[ωB97X-D3(BJ)] gaseous SnOBr2⁺, doublet, cation of: dibromooxotin: Sn Hirshfeld charge = 0.85 e, O Hirshfeld charge = -0.10 e, Hirshfeld charge q(Br) per atom = 0.13 e, Hirshfeld spin population ρ_spin(Sn) = 0.03, Hirshfeld spin population ρ_spin(O) = 0.97, Hirshfeld spin population ρ_spin of each Br = 0.00
[ωB97X-D3(BJ)] gaseous SnMe3(NHtBu)⁻, doublet, anion of: (tert-butylamido)trimethyltin (remark: the ion is at best metastable): Sn Hirshfeld charge = 0.27 e, least positive methyl ligand charge (Hirshfeld) = -0.32 e, highest Hirshfeld charge on any one methyl ligand = -0.25 e, Hirshfeld charge on the tert-butylamido ligand = -0.44 e, Hirshfeld spin population ρ_spin(Sn) = 0.45, minimum Hirshfeld spin population on a single methyl ligand = 0.02
[ωB97X-D3(BJ)] gaseous Sn(O)H⁺, singlet, rearranged, cation of: hydridooxotin: Sn Hirshfeld charge = 1.09 e, O Hirshfeld charge = -0.33 e, H Hirshfeld charge = 0.24 e
[ωB97X-D3(BJ)] gaseous SnH2Me2⁻, doublet, anion of: dihydridodimethyltin (remark: the ion is at best metastable): Sn Hirshfeld charge = -0.01 e, q_min (Hirshfeld, one terminal H on central Sn) = -0.20 e, Hirshfeld charge of the most positive terminal H attached to the central Sn = -0.17 e, least positive methyl ligand charge (Hirshfeld) = -0.34 e, highest Hirshfeld charge on any one methyl ligand = -0.29 e, Hirshfeld spin population ρ_spin(Sn) = 0.52